Simulation summary

formula  symmetry  system  expt.  method  remark  result
VCa<sub>5</sub>O<sub>6</sub>  C2/m  [010] axis strained uniaxially by -2%  -  r²SCAN  not the ground state  lowest optical phonon frequency at Γ (imaginary shown as negative) 186.0 cm^-1
BiScS<sub>3</sub>  R3c  -  -  HSE  -  enthalpy of formation -1.2 eV per atom
PtRbO<sub>6</sub>Cl  P312  -  -  SevenNet-0 (machine-learned potential)  -  Voigt–Reuss–Hill shear modulus 25.70 GPa; modulus of elasticity (Hill average) 67.71 GPa; single-crystal elastic constant C11 153.2 GPa; single-crystal elastic constant C12 83.52 GPa; single-crystal elastic constant C13 25.85 GPa; single-crystal elastic constant C33 63.38 GPa
Sr4PbTe5  I4/m  -  -  optB88-vdW  -  theoretical E<sub>g</sub> 1.8 eV
CdBaO<sub>2</sub>  P3<sub>1</sub>21  -  -  GGA-PBEsol  -  Voigt–Reuss–Hill shear modulus 17.46 GPa; modulus of elasticity (Hill average) 48.66 GPa; single-crystal elastic constant C11 105.7 GPa; single-crystal elastic constant C12 74.97 GPa; single-crystal elastic constant C13 57.47 GPa
ZnAlBO4  I-4  at 8 GPa  -  GGA-PBEsol  -  static relative permittivity 7
Mg<sub>2</sub>CaSb<sub>2</sub>  P-3m1  [11-20] axis strained uniaxially by +0.5%  unstrained Mg2CaSb2 (Al2CaSi2 type, P-3m1): a = 4.66, c = 7.58 Å (X-ray diffraction), density = 3.95 g/cm³ (direct density measurement)  r²SCAN  -  unit-cell edge length a 4.663 angstrom; cell parameter along the c axis 7.569 angstrom; calculated density 3.858 g cm⁻³; nearest-neighbor distance averaged over all atoms 2.933 angstrom; shortest center-to-vertex distance in the Ca coordination polyhedron 3.272 angstrom; maximum first-shell Ca–neighbour separation r<sub>max</sub> 3.282 angstrom
TlNa<sub>2</sub>KBrCl<sub>3</sub>  Pm  +1.5% biaxial strain parallel to (001)  -  HSE  -  maximum first-shell Br–neighbour separation r<sub>max</sub> 3.272 angstrom; relative change in the (001) interplanar spacing -1.329 %
BAl3Sb4  P-4m2  -  -  SCAN  -  volume per atom 26 Å3/atom
TiNbSi4  P-1  -  -  MACE-MPA-0 (machine-learned potential)  -  enthalpy of formation -0.5 eV per atom
Ga<sub>2</sub>BP<sub>3</sub>  Imm2  -  -  GGA-PBEsol  -  lowest optical phonon frequency at Γ (imaginary shown as negative) 102.2 cm^-1
Al<sub>3</sub>AgZr<sub>2</sub>  R-3m  -  -  EAM (force field)  -  volume per atom 19 Å3/atom
Al<sub>2</sub>TlIn<sub>2</sub>Sb<sub>5</sub>  Imm2  -  -  r2SCAN+SOC  -  volume per atom 33 Å3/atom
InCrHf<sub>2</sub>  P4/mmm  +2.4% [100] uniaxial strain, lateral dimensions fixed  -  r²SCAN  doubtful: differences from other cells or methods may come from unequal k-meshes, smearings or other settings  lowest optical phonon frequency at Γ (imaginary shown as negative) 79.55 cm^-1
NiRhMo  P6<sub>3</sub>/mmc  -  -  r²SCAN  doubtful  lowest optical phonon frequency at Γ (imaginary shown as negative) 15.09 cm^-1
In<sub>2</sub>ZnGeO<sub>6</sub>  R-3  -  -  GGA-PBEsol  -  single-crystal elastic constant C33 207.7 GPa; single-crystal elastic constant C44 54.65 GPa; Poisson's ratio (Voigt–Reuss–Hill average) 0.305; v<sub>L</sub> (polycrystal) 5.807 km s⁻¹; v<sub>t</sub> (polycrystal) 3.075 km s⁻¹; Debye temperature (elastic) 458.6 K
ZnMoN2  P63mc  -  -  GGA-PBEsol  without LO-TO splitting  highest optical phonon frequency at Γ 856 cm^-1
Ge<sub>3</sub>Pb<sub>11</sub>  R3m  -  -  AM05  -  density of states within about 0.4 eV of the Fermi energy 0.303 states/eV per atom
Nb<sub>2</sub>C  P-3m1  -  -  DFT-LDA  -  density of states within about 0.2 eV of the Fermi energy 0.508 states/eV per atom
2H-GaP  -  under an applied pressure of 2 GPa  GaP (cubic, F-43m) at ambient pressure: static permittivity = 11.1  PBEsol+D4  -  static relative permittivity 12
rhombohedral Bi<sub>2</sub>Te<sub>3</sub>  R-3m  -  -  r2SCAN+D3(BJ)  -  lowest optical phonon frequency at Γ (imaginary shown as negative) 38.56 cm^-1
RhAg<sub>2</sub>KF<sub>6</sub>  R-3  -  -  PBEsol+DMFT  doubtful: the run may have ended in a false, metastable or unconverged electronic or spin state  maximum PM-phase persistent d-shell moment 0.141 Bohr magnetons
GeSiO<sub>4</sub>  P2/c  -  -  PET-OMAD-S (machine-learned potential)  -  Voigt–Reuss–Hill shear modulus 168.2 GPa; modulus of elasticity (Hill average) 417.0 GPa; Poisson's ratio (Voigt–Reuss–Hill average) 0.239; v<sub>L</sub> (polycrystal) 9.537 km s⁻¹; v<sub>t</sub> (polycrystal) 5.583 km s⁻¹; Debye temperature (elastic) 905.0 K
GaAlP2  P3m1  +1.2% shear strain between [1-100] and [0001]  -  r²SCAN  -  lowest optical phonon frequency at Γ (imaginary shown as negative) 98.72 cm^-1; direction-averaged lattice contribution to the thermal conductivity at 300 K 56.55 W m⁻¹ K⁻¹; basal-plane (⊥ c) lattice thermal conductivity at T = 300 K 61.42 W m⁻¹ K⁻¹; κ<sub>ph</sub> ∥ c at 300 K 46.83 W m⁻¹ K⁻¹; isotopically pure lattice thermal conductivity κ<sub>pure</sub> at 300 K, averaged over x, y and z 57.90 W m⁻¹ K⁻¹